a-InGaZnO4 (cooling rate 270 K/ps), O atom (neighbours Ga at 1.87 Å (which has 4 O), In at 2.12 Å (4 O), In at 2.16 Å (5 O); 2.61 Å from the defect) at an O vacancy holding one H (charge +1; as H on metal; the missing O was bonded to 2 In, 1 Ga and 1 Zn; nearest metals Ga at 1.8 Å, In at 2.2 Å, In at 2.3 Å, Zn at 2.4 Å and In at 3.6 Å) by HSE06 on r2SCAN geometries (remark: such values missed their lab check; a learned potential made the glass) → quadrupole coupling C_Q of ¹⁷O 7.10 MHz, field-gradient asymmetry η 0.18
amorphous ternary oxide containing indium and gallium in a mole ratio of 2 to 1, O atom (bonded to 3 In and 1 Ga at 1.93 to 2.29 Å) (the lower in coupling of 2 such), defect-free quenched configuration #2 by r2SCAN meta-GGA (remark: such values missed their lab check; a learned potential made the glass) → quadrupole coupling C_Q of ¹⁷O 1.36 MHz, field-gradient asymmetry η 0.78
amorphous Ga2O3, O atom (bonded to 3 Ga; 2.60 Å from the defect) at an O vacancy holding two H (charge 0; as two H on metals; the missing O was bonded to 3 Ga; nearest metals Ga at 1.8 Å, Ga at 1.8 Å, Ga at 2.5 Å, Ga at 3.1 Å and Ga at 3.5 Å) by LAK on r2SCAN geometries (remark: such values missed their lab check; a learned potential made the glass) → quadrupole coupling C_Q of ¹⁷O 6.05 MHz
a-InGaZnO (In:Ga:Zn = 4:1:1), O atom (bonded to 4 In at 2.14 to 2.21 Å), defect-free quenched configuration #2 by r2SCAN with semicore states (remark: such values missed their lab check; a learned potential made the glass) → quadrupole coupling C_Q of ¹⁷O 0.94 MHz
a-InGaZnO (In:Ga:Zn = 2:1:2), O atom (bonded to 2 In and 2 Zn; 2.47 Å from the defect) at an O vacancy holding two H (charge 0; as two H on metals; the missing O was bonded to 3 In and 1 Ga; nearest metals Ga at 1.9 Å, In at 2.3 Å, In at 2.6 Å, In at 2.6 Å and Ga at 3.3 Å) by LAK on r2SCAN geometries (remark: such values missed their lab check; a learned potential made the glass; the sign means little, as η is near 1) → quadrupole coupling C_Q of ¹⁷O 1.91 MHz
amorphous ternary oxide containing indium and zinc in a mole ratio of 2 to 1, O atom (bonded to 4 In at 2.09 to 2.17 Å), defect-free quenched configuration #2 by LAK on r2SCAN geometries (remark: such values missed their lab check; a learned potential made the glass) → quadrupole coupling C_Q of ¹⁷O 0.73 MHz
amorphous In-Ga-Zn oxide (In:Ga:Zn = 4:2:3), O atom (bonded to 4 In; 2.66 Å from the defect) at interstitial H (charge -1; as H on metal; nearest metals Zn at 1.6 Å, In at 1.9 Å, In at 2.4 Å, In at 3.1 Å and In at 3.2 Å) by LAK on r2SCAN geometries (remark: such values missed their lab check; a learned potential made the glass; usually not the lowest form at this charge; includes a lasting rearrangement of the glass) → quadrupole coupling C_Q of ¹⁷O -3.53 MHz
amorphous In-Ga oxide (In:Ga = 1:5), O atom (bonded to 3 Ga at 1.84 to 1.98 Å) (the highest in coupling of 4 such), defect-free, quenched sample 1 by r2SCAN meta-GGA (remark: such values missed their lab check; a learned potential made the glass) → quadrupole coupling C_Q of ¹⁷O 6.25 MHz, field-gradient asymmetry η 0.23
amorphous In-Ga-Zn oxide (In:Ga:Zn = 3:1:2), O atom (bonded to 3 In and 1 Zn; 3.99 Å from the defect) at interstitial H (charge +1; as a hydroxyl; nearest metals Zn at 2.4 Å, In at 2.5 Å, Ga at 2.6 Å, Ga at 2.9 Å and In at 2.9 Å) by LAK on r2SCAN geometries (remark: such values missed their lab check; a learned potential made the glass; includes a lasting rearrangement of the glass) → quadrupole coupling C_Q of ¹⁷O -1.50 MHz
a-InGaZnO (In:Ga:Zn = 2:2:1), O atom (bonded to 1 In, 1 Ga and 2 Zn at 1.87 to 2.22 Å), defect-free quenched configuration #7 by r2SCAN with semicore states (remark: such values missed their lab check; a learned potential made the glass) → quadrupole coupling C_Q of ¹⁷O 4.71 MHz
a-InGaZnO (In:Ga:Zn = 3:2:1), O atom (neighbours Ga at 1.92 Å (which has 4 O), In at 2.16 Å (5 O), In at 2.17 Å (6 O), In at 2.31 Å (5 O); 1.73 Å from the defect) at an O vacancy holding one H (charge -1; as H on metal; the missing O was bonded to 2 In and 2 Ga; nearest metals In at 2.0 Å, In at 2.3 Å, Ga at 2.3 Å, Ga at 2.3 Å and In at 2.9 Å) by LAK on r2SCAN geometries (remark: such values missed their lab check; a learned potential made the glass; it may ionize in a larger cell; metals trap two of the electrons, and in HSE06 such forms are almost never as stable as charge +1) → quadrupole coupling C_Q of ¹⁷O 2.50 MHz, field-gradient asymmetry η 0.48
a-InGaZnO (In:Ga:Zn = 1:2:1), O atom (bonded to 2 In and 1 Ga; 3.37 Å from the defect) at interstitial H (charge -1; as a hydroxyl; nearest metals Ga at 2.4 Å, In at 2.5 Å, Ga at 3.0 Å, In at 3.3 Å and Ga at 3.3 Å) by HSE06 on r2SCAN geometries (remark: such values missed their lab check; a learned potential made the glass; metals trap two of the electrons, and in HSE06 such forms are almost never as stable as charge +1; includes a lasting rearrangement of the glass) → quadrupole coupling C_Q of ¹⁷O 5.73 MHz